Calculated properties

Crystal & Symmetry & System & experiment & Theory & Computed band gap [eV] \\
\hline
Ti₈Fe₆IrPt & #139 & (110) biaxial strain, ε = -1% & - & HSE12s & 0.0 \\
NbSiSe & #129 & - & - & r²SCAN & 0.0 \\
Zr₅NbC₅ & #12 & +1.5% [001] uniaxial strain, lateral dimensions fixed & - & HSEsol & 0.0 \\
MgPt₂Al & #123 & - & - & LDA & 0.0 \\
In2Te3 & Cmc21 & +1% biaxial strain in the (001) plane & unstrained In2Te3 (F-43m): band gap = 1.0 eV (298 K) & HSE06+D3 & 0.8 \\
ordered Cd₀.₂₅Hg₀.₇₅Te & #38 & - & - & HSE & 0.2 \\
In4PAsSb2 & Aem2 & - & - & HSE & 0.3 \\
Pb₂SiO₄ & #62 & - & - & HSE & 4.3 \\
W₃S₂Se₄ & #156 & - & - & DD-r2SCANH & 1.1 \\
C2N2Te & Cmce & at 1.5 GPa & - & PBE0-1/3 & 5.4 \\
Y2SiMoO8 & I-4 & - & - & RS-DDH & 4.3 \\
ordered CdSe₀.₅Te₀.₅ & #156 & - & - & r2SCAN50 & 3.3 \\